First-principles data

- tetragonal ordered In$_{0.5}$Al$_{0.5}$P (P-4m2, no. 115), Fe$_\text{In}$ center: HSE06 (remark: less sure for a partly filled d or f shell; this method missed its lab check) transition level above valence band (0/-1) 0.74 eV, transition level below conduction band (0/-1) 1.53 eV
- YAG (YAG) (Ia-3d, no. 230), Ag$_\text{Y}$ center: r2SCAN with HSE06 band edges (remark: less sure for a partly filled d or f shell; the host's gap may be too narrow) transition level above valence band (+1/0) 1.03 eV, transition level below conduction band (+1/0) 5.22 eV, transition level above valence band (0/-1) 1.87 eV, transition level below conduction band (0/-1) 4.38 eV, transition level above valence band (-1/-2) 3.09 eV, transition level below conduction band (-1/-2) 3.16 eV
- PbZrO3 (Pbam), Hf on Pb's site, on the 4g site with 4 O neighbours at a mean 2.50 Å: HSE06 (remark: not converged with the cell's size; spin-orbit coupling matters here, and is left out; less sure for a partly filled d or f shell; the host's gap is unsure) transition level above valence band (0/-1) 3.34 eV, transition level below conduction band (0/-1) 0.58 eV
- single Ni interstitial in amorphous SiOₓ, x = 1.5, mean over cells' lowest sites: HSE06 on r2SCAN geometries (remark: not checked against measurements; the glass is a bond-switching model; this method may prefer other sites) transition level above valence band (+1/0) 1.21 eV
- alpha-gallium nitride, Cd$_\text{Ga}$–Mg$_\text{Ga}$ center, net spin 1 μB at charge -1 and 0 μB at charge -2: HSE06 (remark: the pair isn't bound at some charges) transition level above valence band (-1/-2) 1.13 eV, transition level below conduction band (-1/-2) 2.08 eV
- adatom of Pt on free-standing pentagonal monolayer PdSe$_2$: r2SCAN+rVV10 (remark: such values missed their lab check) transition level above valence band (-1/-2) 2.35 eV, transition level below conduction band (-1/-2) -0.74 eV, transition level relative to the vacuum level (-1/-2) -3.26 eV
- zinc-blende ZnS (F-43m), Al on Zn's site next to interstitial H, in its lowest form at each charge: DD-r2SCAN (remark: the pair may not be bound; not checked against measurements) transition level above valence band (+2/0) 1.59 eV, pressure coefficient of the transition level's height above the valence band (+2/0) -53 meV/GPa, pressure coefficient of the transition level's depth below the conduction band (+2/0) 115 meV/GPa
- monoclinic gallium oxide, Hf$_\text{Ga}$–V$_\text{O}$ center, on the Ga site with 6 O neighbours at a mean 2.00 Å and the O site with 4 Ga neighbours at a mean 2.01 Å, net spin 1 μB at charge +2 and 0 μB at charge +1, in a metastable form at charge +2 and +1: HISS (remark: one charge is never the lowest (negative U); the pair isn't bound at some charges; this method missed its lab check) transition level above valence band (+2/+1) 2.99 eV, transition level below conduction band (+2/+1) 2.40 eV
- rutile titanium dioxide, Pt$_\text{Ti}$ center, net spin 1 μB at charge +1 and 0 μB at charge 0: HISS (remark: depends on the cell's size; this method missed its lab check) transition level above valence band (+1/0) 0.96 eV, transition level below conduction band (+1/0) 3.20 eV
- HfO2 (Pca21), Sc on Hf's site, net spin 2 μB at charge +1 and 1 μB at charge 0: DD-r2SCAN (remark: the same atoms are lower as another defect; the host itself traps this carrier about as well) transition level above valence band (+1/0) 0.96 eV, transition level below conduction band (+1/0) 5.91 eV
- θ-alumina, F$_\text{O}$–Mg$_\text{Al}$ center, in its lowest form at each charge: HSEsol (remark: not checked against measurements) transition level above valence band (+1/0) 0.09 eV, pressure coefficient of the transition level's height above the valence band (+1/0) -7 meV/GPa, pressure coefficient of the transition level's depth below the conduction band (+1/0) 52 meV/GPa
- cubic ordered Mg$_{0.75}$Cd$_{0.25}$Te (P-43m, no. 215), B$_\text{Te}$ center, an ordered alloy: r2SCAN+rVV10 with HSE06 band edges (remark: spin-orbit coupling matters here, and is left out; a charge may not be stable; an unsure finite-size correction; the host's gap may be too narrow) transition level above valence band (+4/+3) 0.01 eV, transition level below conduction band (+4/+3) 2.74 eV
- HfZrO4 (Pc), Sb on Hf's site, net spin 1 μB at charge -4 and 0 μB at charge -5: DD-r2SCAN (remark: one charge is never the lowest (negative U); the same atoms are lower as another defect; an unsure charge correction) transition level above valence band (-4/-5) 5.24 eV, transition level below conduction band (-4/-5) 1.09 eV
- monoclinic Al$_7$BN$_8$ (Cm, no. 8), Ir$_\text{Al}$ center, an ordered alloy, on the 4b site with 4 N neighbours at a mean 1.90 Å: HSE06 (remark: spin-orbit coupling matters here, and is left out; less sure for a partly filled d or f shell; the host's gap may be too narrow) transition level above valence band (-1/-2) 3.34 eV, transition level below conduction band (-1/-2) 1.71 eV, transition level above valence band (-2/-3) 4.09 eV, transition level below conduction band (-2/-3) 0.95 eV, transition level above valence band (-3/-4) 4.41 eV, transition level below conduction band (-3/-4) 0.63 eV
- diamond cubic silicon (Fd-3m, no. 227), C$_\text{i}$ center, net spin 1 μB at charge +1 and 0 μB at charge 0: r²SCAN (remark: this method missed its lab check) transition level above valence band (+1/0) 0.13 eV, transition level below conduction band (+1/0) 0.65 eV; vs measured: Si (Fd-3m): defect level above the valence band = 0.27 eV (for C, interstitial C, donor), defect level below the conduction band = 0.9 eV (for C, donor (+/0), interstitial)
- beta-Si3N4 (P63/m), O on N's site next to interstitial H, on the N site with 3 Si neighbours at a mean 1.74 Å, net spin 0 μB at charge -2 and 1 μB at charge -3, in a metastable form at charge -2: HISS (remark: it has rearranged away from the named sites; one charge is never the lowest (negative U); the pair isn't bound at some charges; this method missed its lab check) transition level above valence band (-2/-3) 6.21 eV, transition level below conduction band (-2/-3) 0.42 eV
- rutile tin dioxide (P4$_2$/mnm, no. 136), Pd$_\text{Sn}$ center, net spin 1 μB at charge +1 and 0 μB at charge 0: HSE06 transition level above valence band (+1/0) 0.25 eV, transition level below conduction band (+1/0) 2.61 eV
- cubic cadmium telluride, Ti$_\text{Cd}$ center, in its lowest form at each charge: DD-r2SCAN (remark: not checked against measurements) transition level above valence band (+1/0) 0.80 eV, pressure coefficient of the transition level's height above the valence band (+1/0) -5 meV/GPa, pressure coefficient of the transition level's depth below the conduction band (+1/0) 89 meV/GPa
- rhombohedral lanthanum aluminate, Mg$_\text{Al}$–H$_\text{i}$ center, in its lowest form at each charge: HSEsol (remark: not checked against measurements) transition level above valence band (+1/0) 0.16 eV
- zircon-type hafnium silicate, vanadium substitutional on silicon: G0W0 from r2SCAN + r2SCAN relaxation energies (remark: less sure for a partly filled d or f shell; the host's gap may be too narrow; not converged with the cell's size; not checked against measurements) transition level above valence band (+1/0) 3.72 eV
- B-Ta2O5 (C2/c), Be on Ta's site: r2SCAN with HSE06 band edges (remark: the carriers may be the host's own; a charge may not be stable; the host's gap is unsure; the carriers probably lie mostly on the host's atoms) transition level above valence band (+3/+2) 0.51 eV
- orthorhombic silicon carbodiimide nitride (Aea2, no. 41), Ag$_\text{Si}$ center: HSE06 (remark: less sure for a partly filled d or f shell; the host's gap may be too narrow) transition level above valence band (-2/-3) 3.59 eV, transition level below conduction band (-2/-3) 2.19 eV
- substitutional Pt on the S site in freestanding 1T-SnS$_2$ monolayer: HSE06 (remark: one charge is never the lowest in HSE06 (negative U); such values missed their lab check) transition level above valence band (+2/+1) 1.04 eV, transition level below conduction band (+2/+1) 1.49 eV, transition level relative to the vacuum level (+2/+1) -6.41 eV, transition level above valence band (+1/0) 0.45 eV, transition level below conduction band (+1/0) 2.07 eV, transition level relative to the vacuum level (+1/0) -6.99 eV
- cubic boron arsenide, Zn incorporated on the B sublattice, lowest-energy configuration for each charge state: r²SCAN (remark: one charge would lose its carrier to a band; not checked against measurements) transition level above valence band (0/-1) -0.07 eV, pressure coefficient of the transition level's height above the valence band (0/-1) -1 meV/GPa, pressure coefficient of the transition level's depth below the conduction band (0/-1) -6 meV/GPa